{"formula": "BP:Si (F-43m, [Si] = 1.3×10²¹ cm⁻³, 3.12% of the B sublattice)", "case": "periodically doped with neutral impurities, r2SCAN cell parameters from before doping, excluding SOC", "xc": "LAK on r2SCAN geometries", "remark": "not checked against measurements", "impurity scattering potential for electrons (rms matrix element times cell volume) at q = 0.69 Å⁻¹ and 0.04 eV from the conduction band edge [eV Å³]": 8}
{"formula": "α-Ga2O3 (R-3c) with Cl at 4.17% of the O positions and a dopant density of 2.6 × 10²¹ /cm³", "case": "periodically doped with neutral impurities, r2SCAN cell parameters from before doping, excluding SOC", "xc": "r2SCAN", "remark": "not checked against measurements", "impurity scattering potential for electrons (rms matrix element times cell volume) at q = 0.86 Å⁻¹ and 1.91 eV from the conduction band edge [eV Å³]": 3}